Sr2InAs2 [Cmc21], (100) surface, 8.6 Å film by optB88-vdW (remark: doubtful: it includes the strain energy of another functional's geometry) -> E_surf 0.67 J m-2
GdNbO4 [I4_1/a], (001) face, 11.0 Å slab by r2SCAN (remark: doubtful: it includes the strain energy of another functional's geometry) -> E_surf 0.94 J m-2
AgCuSr [I-4m2], (100) face, 6.4 Å slab by HSE06 (remark: doubtful: it includes the strain energy of another functional's geometry) -> E_surf 0.71 J m-2
AsCoO4 [Imma], (110) face, 6.0 Å slab by PET-OMat-S (machine-learned potential) -> E_surf 0.75 J m-2
BPd6Zn2 [Fm-3m], (111) face, 4.6 Å slab by PBEsol -> E_surf 1.56 J m-2
BeBr4Cu2 [I-42m], (100) face, 8.4 Å slab by LDA (remark: doubtful: it includes the strain energy of another functional's geometry) -> E_surf 0.21 J m-2
PS4Sb [C222_1], (110) face, 5.4 Å slab by PBEsol -> E_surf 0.03 J m-2
PPdS [P2_13], (001) face, 11.6 Å slab by PET-OMat-S (machine-learned potential) -> E_surf 0.36 J m-2
As2La2Pt [P6_3/mmc], (10-10) face, 15.0 Å slab by PBEsol -> E_surf 1.35 J m-2
AgCuLa2 [Pmn2_1], (010) face, 15.0 Å slab by r2SCAN -> E_surf 0.97 J m-2
TiBi4 [P4/mcc], (100) surface, 13.9 Å film by vdW-DF (remark: doubtful: it includes the strain energy of another functional's geometry) -> E_surf 0.22 J m-2
Au4LaMg2Zn [R-3m], (10-10) face, 5.2 Å slab by r2SCAN -> E_surf 0.95 J m-2